formula, symmetry, system, functional, remark, result
T′-praseodymium cuprate, I4/mmm, -, r²SCAN+U, without scattering by spins, "r2SCAN+U phonon thermal conductivity in the a direction at 300 K from Boltzmann transport theory 8.91 W/(m K); lattice contribution to the thermal conductivity along b at 300 K (Peierls–Boltzmann equation, r2SCAN with a Hubbard U correction) 8.91 W/(m K); c-axis lattice thermal conductivity at 300 K from the Boltzmann transport equation with r2SCAN+U 4.37 W/(m K); lattice thermal conductivity along the most conductive direction at 300 K (BTE, r2SCAN+U) 8.91 W/(m K); average lattice thermal conductivity of the isotopically pure crystal at 300 K (BTE, r2SCAN+U) 7.43 W/(m K)"
Ag2GaBO4, I-4, -, "HSE06 with spin-orbit coupling where it matters, averaged at 300 K, over all directions", -, average effective mass of holes with the HSE06 hybrid functional 3.80 mₑ
PrScS3, Pnma, -, r²SCAN+rVV10, -, compression modulus 83 GPa
LiSr4B3N6, Im-3m, -, DFT-HSE06, -, calculated Eg^dir 4.23 eV
AgCrF6, P-1, temperature: 300, Boltzmann equation in the hybrid HSE06, without scattering by spins, average lattice thermal conductivity at 300 K from the Boltzmann transport equation (HSE06) 1.98 W/(m K); lowest directional lattice thermal conductivity at 300 K from the Boltzmann transport equation with HSE06 0.93 W/(m K); max-to-min anisotropy ratio of the phonon thermal conductivity at 300 K from HSE06 BTE calculations 3.29
Zr2PtSi2, Immm, (1 1 0)-oriented surface, DFT-r2SCAN, -, WF 4.72 eV
chalcopyrite CdSnSb2, -, -, DFT-PBEsol, -, volume 34.2 Å³/atom
ZnIn2SnP4, I-4, "temperature: 600, bands: hse06, carriers: electrons, doping: 19", "derived from AMSET without the carriers' screening of phonons (r²SCAN's bands fitted to HSE06's, with spin-orbit coupling), and from the phonons' Boltzmann equation (r²SCAN+rVV10)", -, "dimensionless figure of merit at 600 K, optimised over electron concentration, with the phonon thermal conductivity scaled from 300 K 0.0443"
YRh2, Fd-3m, (110) surface, DFT-r2SCAN, -, WF 3.93 eV
Sr4V4O11, Cmmm, -, "r²SCAN+U, with HSE06's ε∞", -, maximum zone-center phonon frequency with LO-TO splitting 850 cm^-1; birefringence in the static limit 1.819
Mn3FeAl4, P4/mmm, -, DFT-r2SCAN, -, G 68 GPa; Young's modulus E 168 GPa
TlAcO3, P21/m, -, "G0W0@r²SCAN, with spin-orbit coupling where it matters, at 300 K", -, G0W0 hole density-of-states effective mass 5.30 mₑ